DFT results

Calculations on Ti impurity at the Σ17 (410)/[001] symmetric tilt boundary of fcc Cu (substitutional at Cu site, 1.26 solute atoms/nm²) with PBEsol + Landauer transport (remark: the same calculation in r2SCAN missed its lab check on pure metals' clean boundaries; what a magnetic solute adds depends strongly on the functional; the functionals differ on the solute's moment; may not be converged; its magnetic state is unsure) yield a Δγ<sub>GB</sub> (specific resistance change from the clean GB) of 0.165 fΩ m², a resistance–area product (RA) of 0.293 fΩ m², a mean probability of electron backscattering at the interface of 25.0 % and a Landauer conductance per unit cross-sectional area of 0.8538 ×10¹⁵ S/m². With LAK + Landauer transport, we obtain for O at the Σ9 (114)[1-10] symmetric tilt grain boundary in bcc W (interstitial, 4.69 solute atoms/nm²) (remark: the same calculation in r2SCAN missed its lab check on pure metals' clean boundaries; the solute changed the boundary's structure; the functionals differ widely on the added resistance; may not be converged) a Δγ<sub>GB</sub> (specific resistance change from the clean GB) of 0.17 fΩ m², a resistance–area product (RA) of 1.72 fΩ m², a mean probability of electron backscattering at the interface of 56.8 % and a Landauer conductance per unit cross-sectional area of 0.3306 ×10¹⁵ S/m².